DFT results

Crystal & Method & Remark & Barrier height from the adsorbed reactant to the transition state [eV] \\
\hline
reaction Ir(MeCp)* → Ir* + (MeCp)* on Ir(211) & r2SCAN+rVV10//rev-vdW-DF2 & the same calculation in rev-vdW-DF2 missed its lab check; DFT didn't follow the whole path; the saddle is mainly another motion than the bond's breaking & 1.53 \\